compound, space group, system, method, remark, mean strain normal to the load axis [%]
AgCrS2, No. 160, uniaxial strain ∥ [0001]: +2%, r2SCAN, -, -0.648
NiCuAl2, No. 123, uniaxial strain ∥ [001]: +1%, PBEsol, -, -0.408
Mg8S7Se, No. 156, uniaxial strain ∥ [1-100]: +0.5%, PBE, -, -0.168
SrCo2P2, No. 139, uniaxial strain ∥ [001]: +0.8%, PBEsol, doubtful, -0.279